When substitutional In on an Hf site near the amorphous HfO$_2$/amorphous In$_3$GaZn$_2$O$_8$ interface (within a-HfO$_2$, 5.6 Å beyond interface 2, first shell of 6 O) is calculated with HISS (remark: one site in one model; a metastable level in HSE06; involves a charge at which the stack's own anions bond to each other; the same calculation in HSE06 missed its lab check), the (+1/0) charge transition level above the a-In$_3$GaZn$_2$O$_8$ VBM is 1.87 eV. We ran r2SCAN on HSE06 geometries on a C substitutional on Al paired with a Ga substitutional on Al ($\mathrm{C_{Al}}$–$\mathrm{Ga_{Al}}$) in α-Al$_2$O$_3$ (charge +2, spin 1/2, about C1 symmetry, nucleus: Al with 6 O at 1.86 to 2.02 Å, 2.02 Å from the atom with the most spin) (remark: the isotropic part lacks core polarization) and found that its isotropic component of the aluminum-27 hyperfine interaction is -10.4 MHz and its ²⁷Al anisotropic hyperfine constant b (A∥ = a + 2b) is 0.69 MHz. We ran RPBE//r2SCAN+rVV10 on the reaction Cu* + 2 HCl(g) + NH3(g) → Cu vacancy holding 2 H + CuCl2(NH3)(g) at a top Cu atom (originally bonded to 3 O) on bare CuO(111) surface (cell area 1.39 nm²) (remark: not checked against measurements; another spin state is close in energy; its electronic state is in doubt; r2SCAN+rVV10 distorts this crystal's cell) and found that its ΔE$_{rxn}$ per atom removed (overall reaction) is -1.54 eV. When a loss peak (mostly the bend of OH bonded to Hf and Si) in the infrared difference spectrum (after less before, reacting groups only, field normal to the surface, 20 cm-1 line width) of the step O-HfCl3* + MeOH → O-HfCl2(OMe)* + HCl (earlier: HfCl4 binds at O-H and loses Cl as HCl) on α-cristobalite SiO2(101) with 4.9 single silanols per nm² (1.6 nm² cell) is calculated with r2SCAN+rVV10 (remark: such values missed their lab check in r2SCAN+rVV10; the product may have lower forms), the wave number (harmonic) is 1132 cm⁻¹. We ran r2SCAN+rVV10 on wurtzite AlN with Mg on 6.25% of the cation sites and W on 2.08% of the cation sites (stress-free, one quasi-random Al44Mg3WN48 cell, uniform polarization reversal through the layered hexagonal structure) (remark: this method missed its lab check; real films switch at far lower fields) and found that its E$_c$ (intrinsic, max. path slope, forward) is 25.3 MV/cm and its theoretical intrinsic coercivity from the steepest slope of the polarization-reversal path, backward is 26.5 MV/cm. When SiH$_2$Cl on NiSi(111) with mixed Ni/Si termination and an iPr-dad precoverage of 0.6 per nm² (1.54 nm² cell, iPr-dad: 1,4-diisopropyl-1,4-diazabutadiene) is calculated with rev-vdW-DF2 (remark: this method missed its lab check on clean surfaces; the clean surface's cell may differ in width), the change in adsorption energy relative to the clean surface (positive = weaker binding) is -0.08 eV. We ran HISS on a regular Si–Si bond near the relaxed Si$_{0.25}$Ge$_{0.75}$(001)/SiO$_2$ interface (0.7 Å into the Si0.25Ge0.75 from interface 2, total charge 0, reaction: Si-Si + H2O → Si-OH + H-Si) (remark: one path at one site in one model; the bonds that change differ from those named; the reactants have a lower arrangement; not checked against measurements) and found that its energy change from the isolated neutral site and gaseous H$_2$O to the initial state is 0.15 eV. We ran G0W0@ωB97X-D3(BJ)//ωB97X-D3(BJ) on gaseous W(NtBu)(NMe2)2 (name: (tert-butylimido)bis(dimethylamido)tungsten) (remark: not checked against measurements) and found that its electron binding energy of occupied level 7, numbered downward from the highest with degenerate levels taken together is 12.0 eV, its electron binding energy of occupied level 8, numbered downward from the highest with degenerate levels taken together is 12.4 eV, its electron binding energy of occupied level 9, numbered downward from the highest with degenerate levels taken together is 12.9 eV, its electron binding energy of occupied level 10, numbered downward from the highest with degenerate levels taken together is 13.0 eV, its electron binding energy of occupied level 11, numbered downward from the highest with degenerate levels taken together is 13.4 eV and its electron binding energy of occupied level 12, numbered downward from the highest with degenerate levels taken together is 13.8 eV. When a hydroxyl's H at interstitial H (charge +1) in amorphous oxide of Ga and Zn in the atomic ratio 1:2 is calculated with LAK on r2SCAN geometries (remark: such values missed their lab check, which had only other elements; a learned potential made the glass; most sites include a lasting rearrangement of the glass), the ²H NQCC magnitude abs(C_Q), averaged over the 3 sites where its O is bonded to 2 Zn is 0.259 MHz and the ²H NQCC magnitude abs(C_Q), averaged over the 9 sites where its O is bonded to 3 Zn is 0.259 MHz. When the post-reaction complex of the gas-phase protolysis HfH$_2$F$_2$ + H$_2$ → HfH$_3$F + HF (singlet state) is calculated with ωB97X-D3(BJ), the separation of the hydrogen and fluorine atoms between which the reaction forms a bond is 0.94 Å and the Mayer bond order of the H–F bond formed in the reaction is 0.92. When a surface O atom (bonded to 2 Sn, and to Ga of the adsorbate; 0.7 Å below the adsorbate-free surface's top heavy atom) beside the adsorbed product of the step O-H* + GaEt3 → O-GaEt2* + C2H6 on rutile SnO$_2$(110) bearing terminal and bridging OH at 4.7 and 4.7 nm⁻² respectively (adsorbate coverage of 0.78 per nm²) is calculated with PBEsol ΔSCF on r2SCAN+rVV10 geometries (remark: its lab check passed, but had no case like this; the product may have lower forms), the O 1s BE (vs. E$_{vac}$ of the adsorbate-free surface, one-point calibration to experiment) is 535.99 eV and the oxygen 1s core-electron binding energy shift (ΔCEBE) from the same level in the substrate is 0.05 eV. We ran r2SCAN meta-GGA on an O atom (bonded to 1 In and 2 Ga; 2.85 Å from the defect) at an O vacancy (charge 0; the missing O was bonded to 1 In and 2 Ga; nearest metals In at 1.7 Å, Ga at 1.8 Å, Ga at 2.8 Å, Ga at 3.1 Å and In at 3.3 Å) in amorphous oxide of In and Ga in the atomic ratio 1:2 (remark: such values missed their lab check; a learned potential made the glass; includes a lasting rearrangement of the glass) and found that its C_Q(¹⁷O) is 5.24 MHz and its quadrupolar asymmetry parameter η$_Q$ is 0.29. When loss of CO from adsorbed Co(CO)$_3$(NO), giving Co(CO)$_2$(NO)* and CO*, on Si-terminated CoSi$_2$(111) already carrying 5.4 CH$_3$ per nm² (A = 1.12 nm²) is calculated with harmonic transition-state theory on rev-vdW-DF2 (remark: this method missed its lab check on clean surfaces' barriers; the surface itself rearranges; any barrier to entering the layer is left out; may be too fast, as any rise to the separated fragments isn't counted), the log10 of the reactive sticking coefficient at 300 °C, neglecting site blocking by the layer is -4.5. When HCOOH* → COOH* + H* on Ru(0001) precovered with 1.3 hfac nm⁻² (1.59 nm² cell, hfac: hexafluoroacetylacetonate) is calculated with harmonic transition-state theory on optB88-vdW//rev-vdW-DF2 (remark: the same calculation in rev-vdW-DF2 missed its lab check on clean surfaces' barriers), the log10 k$_b$ (s⁻¹ per site, unit coverages) at 300 °C is 4.6. We ran ωB97M-V//r2SCAN+rVV10 on the reaction SiF4(g) → SiF3* + F* (dissociative adsorption) at neighbouring atoms of two dimers in one row (bare Si and bare Si) on otherwise hydrogen-covered silicon (001)-(2×1) surface (surface supercell of 2.36 nm²) (remark: not checked against measurements) and found that its precursor-state adsorption energy before reaction (negative = bound) is -0.26 eV and its overall reaction energy, from the separated reactants to the product is -2.39 eV. We ran harmonic transition-state theory on RPBE//rev-vdW-DF2 on HCHO* → CH$_2$* + O* on Ir(111) precovered with 1.9 hfac nm⁻² (1.61 nm² cell, hfac: hexafluoroacetylacetonate) (remark: any barrier to entering the layer is left out) and found that its log10 of the reactive sticking coefficient at 300 °C, neglecting site blocking by the layer is -16.4.